Simulation summary

HSE predicts that the (11-20) face of InBi (space group P-6m2) (15.4 Å thick film) has a theoretical band gap Eg of 0.00 eV. LDA predicts that a (001)-oriented slab of CaPd2Sn (~11 Å thick, indexed on the ordered crystal's axes, outermost Ca replaced by Cd) has an E_vac − EF of 4.67 eV. r²SCAN-L gives the point defect P_Se (next to 1 Nb and 2 Ti) in a sheet of Nb2TiSe6 (on 1 of 18 sublattice sites) (remark: doubtful: it includes the strain energy of another functional's geometry) an energy of substitution of 1.10 eV. N12-SX gives the (010) surface of KRuO3 (space group P21/c) (8.2 Å film) (remark: doubtful: the cells may be in different spin or electronic states, so their differences needn't come from the stated change) a theoretical band gap Eg of 2.30 eV. PET-OMat-S (machine-learned potential) gives Mg3PdGa2Al3 (space group P-62m) an atomic volume of 18.2 Å^3/atom. r²SCAN+D3(BJ) gives the neutral point defect Te_i in SbTeCl (space group P3m1) (relative to the pure elements, supercell of 27 atoms) (remark: doubtful) a formation energy of 1.83 eV. GGA-PBEsol gives CsCdTlCl6 (space group P312) (remark: doubtful) a directional harmonic mean hole mass ⟨1/mh*⟩⁻¹ of 7.315 m₀. r²SCAN+rVV10 gives the (010) surface of BaHOBr (space group Pnma) (4.3 Å film) a surface energy per unit area of 0.40 J m-2. r²SCAN gives Cu2ZnGeSe4 (space group I-4) an electron band mass of 0.06 m₀. r²SCAN+SOC predicts that Y3Cu4Si2 (space group C2/m) (remark: doubtful: it includes the strain energy of another functional's geometry) has an E_form of -0.56 eV atom⁻¹. LDA predicts that the (100) face of KCaAs (space group P4/nmm) (10.1 Å thick film) has a valence band maximum below the vacuum level of 3.45 eV. MACE-MPA-0 (machine-learned potential) gives the (100) face of Co3B (space group Pnma) (10.2 Å thick film) a surface energy per unit area of 2.79 J m-2. HSE gives the (111) face of Ti3In (space group Pm-3m) (11.9 Å thick film) an E_vac − EF of 4.33 eV. BEEF-vdW gives In2Ga5As6Sb (space group Cm) a theoretical energy gap between occupied and unoccupied states of 0.000 eV. r²SCAN gives TiNbCN (space group C2/m) a minimum nearest-neighbour distance of 2.103 Å. GGA-PBEsol gives the (100) face of BaSrW2O8 (space group I-4m2) (7.8 Å thick film) a valence band maximum below the vacuum level of 7.27 eV.